Simulation summary

* GaAs (gallium arsenide) in #216, substitutional Au on the Ga site at the As-core 90° Shockley partial, Burgers vector 1/6⟨112⟩, line along ⟨110⟩, glide plane (111), core structure: glide set, with the double-period reconstruction, one defect per 16.0 Å of line: r2SCAN distance from Au to its nearest atom (in the bulk, charge -1) 2.49 Å, Löwdin charge of Au (in the bulk, charge -1) 0.67 e, Hirshfeld moment of Au (in the bulk, charge -1) 0.20 μB